Crystal  Symmetry  Case  Theory  Calculated minimum direct band gap [eV]
Sc3Ga2N5  R-3m  -  DFT-LDA  0.921
trigonal Zn3SSeTe  P3m1  (0001) in-plane biaxial strain of +1.5%  GW (G₀W₀@PBE)  0.884